DFT results

formula & symmetry & system & functional & result \\
\hline
In2Pb7 & P-31m & - & SevenNet-0 (machine-learned potential) & G_VRH 3.58 GPa; VRH Young's modulus 10.40 GPa; c11 42.57 GPa; c12 32.83 GPa; c13 30.82 GPa; c33 42.64 GPa \\
Fe4Mn & C2/m & - & PBEsol & unit-cell parameter a 11.56 Å; b lattice parameter 3.962 Å; unit-cell edge length c 2.408 Å; calculated density 8.461 g/cc; average distance from each atom to its closest neighbor 2.408 Å; β (conventional cell) 98.02 degrees \\
Ni2PdPt2Co3 & Pmmm & uniaxial strain ε = -1.2% along [001] & r2SCAN & magnetic moment 1.10 μB per atom \\
Ca8Co & Fm-3m & - & HISS & theoretical bandgap energy 0.00 eV \\